Simulation summary

formula  space group  method  formation energy [eV atom⁻¹]
hexagonal Hf2Ta2Al3  P6/mmm  DFT (r2SCAN)  -0.41
Ca2Fe7O11  C2/m  r²SCAN+U  -1.96
monoclinic Dy6InS4  C2/m  DFT (r2SCAN)  -1.71
Sc5Ti3N8  R-3m  DFT (r2SCAN)  -2.09
cubic Fe7Co  Im-3m  DFT (r2SCAN)  -0.06
tetragonal Zr5N4  I4/m  DFT (r2SCAN)  -1.76
trigonal MnCoGa  P-3m1  DFT (r2SCAN)  -0.23
In3CrF6  Pnnm  r²SCAN+U  -2.33
orthorhombic ZrTi2N  Cmmm  DFT (r2SCAN)  -1.11
ScTe5  Cmcm  rev-vdW-DF2  -0.47
orthorhombic AgGaTeSe  I212121  r²SCAN+rVV10  -0.40
tetragonal Al2AsP  I-42d  r²SCAN+rVV10  -0.67
half-Heusler LiMgSb  F-43m  r²SCAN+rVV10  -0.69
tetragonal Ta5Mo11  P4/mmm  DFT (r2SCAN)  -0.17
DyCrO3  Pnma  r²SCAN+U  -3.26
orthorhombic Mg2InSbN4  Pmn21  DFT (r2SCAN)  -0.45
monoclinic Ca4MnO5  C2/m  hybrid DFT (HSE06)  -2.76
monoclinic Zr2TiN2  C2/m  DFT (r2SCAN)  -1.64
orthorhombic KY2CuSe4  Cmcm  DFT (r2SCAN)  -1.77
hexagonal LaMgAg  P-62m  DFT (r2SCAN)  -0.27
cubic LiHoPd6O8  Pm-3  r²SCAN+rVV10  -1.30
Zr2Ni2Be15  R-3m  DFT (r2SCAN)  -0.31
cubic spinel cadmium indate  -  DFT (r2SCAN)  -1.70
tetragonal SrCaSn2O6  P4/mmm  DFT (r2SCAN)  -2.39